{"formula": "Ag₃Pd₁₂Sb", "sg": "P4/mmm", "xc": "HSE06", "largest absolute integrated magnetization in any Pd atomic sphere [μB]": 0.41}
{"formula": "Ni₄DyB", "sg": "P6/mmm", "xc": "r²SCAN", "real part of the dielectric function at 633 nm": -5.9, "dielectric loss factor ε″ at 633 nm wavelength": 27}